First-principles data

Formula; Space group; System; Functional; Remark; Result
GaInO4Zn; P2/m; complex formed by an O self-interstitial and Al incorporated on the Zn sublattice, row-ordered Ga/Zn, q = 0, S = 1/2, approximately C1 symmetry; PBEsol on HSE06 geometries; this charge is never the stable one; "total spin population on the Al atoms -0.01 electrons; total spin population on the Ga atoms 0.01 electrons; total spin population on the In atoms 0.00 electrons; total spin population on the O atoms 0.98 electrons; total spin population on the Zn atoms 0.02 electrons"
NiSi; Pmmn; r²SCAN geometry, a < b < c setting; DFT (r2SCAN); -; "ρ₀λ product along a (constant mean free path approximation) 14.4 ×10⁻¹⁶ Ω m²; product of bulk resistivity and electron mean free path for current along b, with constant mean free path 16.0 ×10⁻¹⁶ Ω m²; product of bulk resistivity and electron mean free path for current along c, with constant mean free path 11.1 ×10⁻¹⁶ Ω m²; ρλ product (constant mean free path, from the direction-averaged conductivity) 13.5 ×10⁻¹⁶ Ω m²"
charge-compensated Gd/Ce co-doped polar orthorhombic Hf0.5Zr0.5O2 (Pca2_1) with Gd on 12.5% and Ce on 6.25% of cation sites and vacancies on 3.12% of O sites; -; zero stress, single Hf13Zr13Gd4Ce2O62 SQS, single domain, axis 1 ∥ long axis, axis 3 ∥ P (fluorite reference); hybrid DFT (HSE06); "not checked against measurements; the polar phase is strongly distorted; a more distorted form of the stress-free polar phase is lower"; "piezoelectric strain constant d31 6.1 pm/V; piezoelectric strain constant d32 -1.9 pm/V; piezoelectric strain constant d15 3.3 pm/V; piezoelectric strain constant d24 14.7 pm/V"
bare NiAl (110) substrate; -; "C atom (bonded to 3 H and Si; one of 3 alike) of intact adsorbed SiMe3F, surface coverage 1.08 nm⁻²"; PBEsol ΔSCF on r2SCAN+rVV10 geometries; "its lab check passed, but had no case like this; the hole is probably overscreened in this small cell"; C 1s binding energy (referenced to the Fermi level, calibrated to one measured line) 284.89 eV
dissociation of adsorbed Al(C2H5)3F into Al(C2H5)3* and F* on Al-terminated Al3Ta(110); -; -; optB88-vdW//rev-vdW-DF2; "the same calculation in rev-vdW-DF2 missed its lab check; only an estimate, as no saddle converged"; barrier height from the adsorbed reactant to the transition state 0.92 eV
2-atom In cluster on Ru(0001), with a full layer of H in fcc hollows; -; lowest-energy flat-lying configuration; r2SCAN+rVV10; -; "shortest In-In internuclear distance in the cluster 3.26 angstrom; shortest interatomic distance to H in the surface 2.27 angstrom; net Bader charge of the cluster 0.95 e; net spin magnetisation of the cluster by Hirshfeld partitioning 0.0 μ_B; energy to detach the cluster from the support with its shape held frozen (positive if bound) 3.80 eV"
Mo(C6H6)2/SiCl4/H2 thermal ALD of Mo3Si (dosed in that order) on Si-terminated Mo3Si(110); -; doses: 10 Pa for 2 s then 100 Pa for 10 s then 100 Pa for 10 s, with 5 s purges; a mean-field microkinetic model on optB88-vdW//rev-vdW-DF2 (worse than guessing on published processes); "this model missed its lab check; the model has no sink for the precursor's carbon, so any that stays limits growth; some by-products' volatility is assumed; no growth of Mo3Si, with solid SiC favoured; that may be false, as this functional puts deposition too far uphill; the lack of growth may be false, as a ligand can't leave in the model"; "net growth per cycle (GPC) of Mo at 200 °C 0.00 atoms/nm²; net growth per cycle (GPC) of Si at 200 °C 0.0056 atoms/nm²"
Fe; Im-3m; pure shear stress on the (110) plane in the [1-11] direction; DFT (PBEsol); -; energy increase ΔE relative to the unsheared crystal at 21% shear strain 95.7 meV/atom
splitting of chemisorbed SiH2F2 into adsorbed SiH2F and a fluorine adatom on Si-terminated WSi2(112) with the tetragonal structure; -; -; rev-vdW-DF2; not checked against measurements; ΔE of reaction with adsorbates at infinite separation -0.97 eV
C; P6_3/mmc; graphite-like structure, [2-1-10] tensile loading, zero lateral and shear stresses; rev-vdW-DF2; -; "Cauchy stress at 15% tensile strain 99.0 GPa; Cauchy stress at 17.5% tensile strain 105.7 GPa; Cauchy stress at 18.8% tensile strain 109.4 GPa; Cauchy stress at 20% tensile strain 111.5 GPa; Cauchy stress at 22.5% tensile strain 115.0 GPa; Cauchy stress at 25% tensile strain 116.1 GPa"
Te-doped GaAs (F-43m, 8.1×10²⁰ cm⁻³, 3.7% of As sites substituted); -; periodic neutral impurities, r2SCAN lattice of the undoped host, spin-orbit coupling neglected; LAK on r2SCAN geometries; the same calculation in HSE06 missed its lab check; calculated dopant-induced band-gap change ΔEg between host-derived band edges 0.024 eV
non-crystalline SiO2 with 4.1 surface OH groups per square nanometer; -; "Hf(NO3)4 adsorbed on a full inhibitor layer of (dimethylamino)trimethylsilane (bound by SiMe3(NMe2) + H* → SiC3H9* + C2H7N; 2.8 per nm²), less one molecule per cell,, 1.45 nm² periodic slab model"; r2SCAN+rVV10; "not checked against measurements; one patch of a glass that a learned potential made; the slab has a lower form"; adsorption energy of the intact molecule, negative when bound -1.04 eV
SiCl3I adsorbed on Si-terminated CoSi2(111); -; -; rev-vdW-DF2; -; "adsorption zero-point energy difference, adsorbed minus free state 0.02 eV; adsorbate net charge from Bader charge analysis -0.03 e; Δφ on adsorption at 1.12 nm² per adsorbate -0.08 eV; maximum harmonic vibrational wavenumber of the adsorbate 578 cm^-1"
gaseous IrCp(C4H6); -; name: (butadiene)(cyclopentadienyl)iridium; r2SCAN-D4//ωB97X-D3(BJ); "not checked against measurements; the ion is at best metastable"; "electron affinity (adiabatic, anion rearranged) -0.58 eV; anion vertical detachment energy (after anion rearrangement) 1.37 eV"
dissociation step *CH2CNCH2 → *CH2CN + *CH2 on the (111) facet of Cu; -; -; harmonic transition-state theory on RPBE//rev-vdW-DF2; -; "log10(k1/s⁻¹), forward step, T = 200 °C 1.5; log10(k1/s⁻¹), forward step, T = 300 °C 3.8; log10(k1/s⁻¹), forward step, T = 400 °C 5.4; common logarithm of the rate constant of the back reaction in s⁻¹ per site, at 300 °C and unit coverages 7.0"
amorphous In-Ga-Zn oxide (In:Ga:Zn = 4:1:1); -; "In atom (with a share of the trapped electrons; neighbours O at 2.08, 2.10 and 2.15 Å; nearest metal In at 2.86 Å; 1.48 Å from the defect) at an O vacancy (charge 0; the missing O was bonded to 3 In; nearest metals In at 1.5 Å, In at 1.9 Å, In at 2.9 Å, In at 3.5 Å and In at 3.7 Å)"; DFT (r2SCAN); "not checked against measurements; a learned potential made the glass; the structure isn't a minimum in HSE06; with the core hole its sign may differ"; "initial-state In 1s core-level shift (CLS) from the mean In binding energy in the defect-free film 0.14 eV; In 1s binding energy shift in the initial-state approximation, relative to the same atom without the defect 0.56 eV"
m-phase Hf0.5Zr0.5O2 (P21/c) containing germanium at 3.12% and titanium at 3.12% of all cations; -; cell and ions relaxed to zero stress, single Hf15Zr15GeTiO64 SQS cell; hybrid DFT (HSE06); -; "mean static k value at fixed strain 19.2; minimum principal value of the static relative permittivity tensor at fixed strain 16.1; middle principal static relative permittivity at fixed strain 19.3; largest principal static dielectric constant at fixed strain 22.1"
fluorine-on-oxygen substitutional defect in amorphous indium-gallium-zinc oxide (In:Ga:Zn molar ratio of 1:1:2); -; charge -1, as a fluoride ion, with two electrons trapped near it, with F bonded to Zn at 2.04 Å, Zn at 2.13 Å, Ga at 2.24 Å, Zn at 2.28 Å; DFT (r2SCAN); a learned potential made the glass; "highest harmonic wavenumber of the defect with the host atoms frozen 326 cm^-1; Bader charge of that F -0.80 e"
intermediate in the aqueous cleavage of the Si-O bond of Si(CH3)2(CH2OC(O)(C(CH3)(=CH2)))-OCH3 by OH⁻; -; "3 further explicit waters, etchant at 1 mol/L, associative path; at this point: adduct"; ωB97M-V/SMD//B3LYP-D4; -; "WBI of the Si–O bond to the leaving group 0.49; IAO atomic charge at the Si centre 1.50 e; leaving O atom charge (IAO) -0.74 e"
CsCl-type MgRh; Pm-3m; averaged over orientations, single crystal with fully diffuse surfaces; RPBE + a Boltzmann size-effect model; "not checked against measurements; its bulk resistivity comes from a calculation that missed its lab check"; "295 K resistivity of a square nanowire, 5 nm × 5 nm cross-section 20.9 μΩ cm; 295 K resistivity of a square nanowire, 10 nm × 10 nm cross-section 12.9 μΩ cm; 295 K resistivity of a square nanowire, 20 nm × 20 nm cross-section 8.84 μΩ cm; 295 K resistivity of a square nanowire, 50 nm × 50 nm cross-section 6.42 μΩ cm"
reaction of aqueous [LaF(H2O)8]2+ with F- to form [LaF2(H2O)6]+ and 2 H2O; -; -; PBE0-D3(BJ)/SMD//B3LYP-D4 with no outer waters; "the same calculation in ωB97M-V/SMD missed its lab check; the method's mean absolute error on like measurements is 8.8 log units"; log10 of the association constant at 25 °C 14.6
wurtzite GaN; P6_3mc; complex formed by a N vacancy and Mg incorporated on the Ga sublattice, charge +1, spin 1/2, about Cs symmetry, nucleus: Ga with 4 N at 1.93 to 1.98 Å, 3.06 Å from the atom with the most spin, mean of 2 alike, the higher in isotropic coupling's size of 2 such; DD-PBE0 on HSE06 geometries; "this charge is never the stable one; rough, as it's sensitive to the k-mesh; the isotropic part lacks core polarization"; "⁶⁹Ga isotropic hyperfine coupling 26.4 MHz; dipolar hyperfine coupling T(⁶⁹Ga) (A∥ = A_iso + 2T) 1.72 MHz"
oxygen vacancy in amorphous In–Ga–Zn–O (In:Ga:Zn = 1:1:4); -; realization no. 3 of the 156-atom cell; r2SCAN + transition-state theory; "a learned potential made the glass; not checked against measurements"; "log10 diffusion coefficient (cm²/s) of the defect with charge +2 at T = 100 °C -19.1; log10 diffusion coefficient (cm²/s) of the defect with charge +2 at T = 200 °C -15.3; log10 diffusion coefficient (cm²/s) of the defect with charge +2 at T = 300 °C -12.8; log10 diffusion coefficient (cm²/s) of the defect with charge +2 at T = 400 °C -11.1"
a-InGaZnO (In:Ga:Zn = 3:2:1); -; "Zn atom (neighbours O at 1.94, 2.02, 2.02 and 2.03 Å; nearest metal In at 3.08 Å), no defects, quench #1"; LAK ΔSCF on r2SCAN geometries; "not checked against measurements; a learned potential made the glass"; ΔEB(Zn 2p) with respect to the pristine-film Zn average 0.04 eV
ion-pair production in the gas phase (e + CoO2 → CoO⁺ + O⁻ + e); -; -; CCSD(T)//ωB97X-D3(BJ); "not checked against measurements; a ground state's spin is unsure"; Eth (thermochemical, 0 K) 10.57 eV
WS2 monolayer on a polar single-layer CuGaP2Se6 substrate; -; 2×2 cell on a 1×1 polar layer, mismatch taken up by the polar layer, as its dipole flips from pointing away from WS2 to pointing at it; rev-vdW-DF2; not checked against measurements; "energy change per unit area -1.58 meV Å⁻²; change in the electric potential rise from the lower to the upper vacuum region 0.577 V; change in valence band offset (WS2 VBM minus polar-layer VBM) -0.230 eV; change in the conduction band discontinuity ΔEc (WS2 minus polar layer) -0.298 eV; shift in mean atomic-site electrostatic potential of WS2 with respect to that of the polar layer 0.249 V"
gas-phase reaction SnBr4 + H2S → SnBr3(SH) + HBr; -; -; transition-state theory on PBE0-D3(BJ); "not checked against measurements; the barrier from the reactants' complex may be much higher"; "log10 of the pseudo-first-order rate constant in s⁻¹ at 100 Pa of co-reactant and 200 °C -4.4; log10 of the pseudo-first-order rate constant in s⁻¹ at 100 Pa of co-reactant and 300 °C -3.0; log10 of the pseudo-first-order rate constant in s⁻¹ at 100 Pa of co-reactant and 400 °C -2.1"
O dangling bond (backed by one Si) near the interface of SiO2 on the polar faces of 4H-SiC; -; 3.3 Å into the amorphous SiO2 from interface 1, the Si face, (0001), of 4H-SiC against SiO2, total charge 0, reaction: O-H + H′2 → O-H′ + HH′; RPBE; "one path at one site in one model; the same calculation in HSE06 missed its lab check"; "energy of the initial state with respect to a lone neutral passivated site and a free H2 molecule 0.38 eV; ΔETS relative to a lone neutral passivated DB and H2 gas 3.47 eV; energy of the final state with respect to the neutral passivated site alone and a free H2 molecule 0.35 eV"
Al3Nb; I4/mmm; antisite mixing between the sublattices, D0₂₂ long-range order S = 0.00, where S = 1 is the ordered compound and S = 0 the random solid solution; DFT (PBEsol); a cell changed shape, which a film might not allow; "density 4.41 g/cc; relative volume difference from the pristine crystal with the same number of sites (uncertain by 0.5 percentage points or more) 4.3 %"
amorphous GaZnO_x (Ga/Zn = 2/1); -; "Zn atom (bonded to 4 O; 2.19 Å from the defect) at an O vacancy holding one H (charge +1; as H on metal; the missing O was bonded to 2 Ga and 1 Zn; nearest metals Ga at 1.8 Å, Zn at 2.2 Å, Ga at 2.8 Å, Ga at 3.1 Å and Ga at 3.3 Å)"; DFT (r2SCAN); "not checked against measurements; a learned potential made the glass; without the cell's charged background, about 0.2 eV higher per unit of positive charge; with the core hole its sign may differ"; "initial-state Zn 1s core-level shift (CLS) from the mean Zn binding energy in the defect-free film 0.67 eV; Zn 1s binding energy shift in the initial-state approximation, relative to the same atom without the defect 0.36 eV"
a-InGaZnO (In:Ga:Zn = 10:1:1); -; "H atom (of a hydroxyl; nearest O at 0.971 and 1.96 Å; its O has In at 2.20 Å (which has 5 O), In at 2.22 Å (6 O), In at 2.25 Å (5 O)) at interstitial H (charge -1; as a hydroxyl; nearest metals In at 2.4 Å, In at 2.5 Å, In at 2.5 Å, In at 2.6 Å and In at 3.1 Å)"; LAK on r2SCAN geometries; "such values missed their lab check, which had only other elements; a learned potential made the glass; it may ionize in a larger cell; metals trap two of the electrons, and in HSE06 such forms are almost never as stable as charge +1; includes a lasting rearrangement of the glass"; "NQCC C_Q for ²H 0.276 MHz; asymmetry parameter of the nuclear quadrupole interaction 0.04"
palladium adatom on a (11-20)-oriented, Pd-terminated surface of Fe2P-structure Pd2Si; -; most stable termination, unreconstructed; PBEsol + transition-state theory with r2SCAN vibrations; "the same calculation in r2SCAN missed its lab check on pure metals' adatoms; the vibrations may not be converged with the k-points; this ideal face wouldn't be stable in equilibrium; the crystal distorts easily, so it may depend on the cell; may be far off, as the crystal is nearly unstable; an unusually small prefactor, for which the harmonic approximation is untested"; base-10 logarithm of the defect diffusion coefficient (cm²/s) parallel to [001] at 300 °C -12.9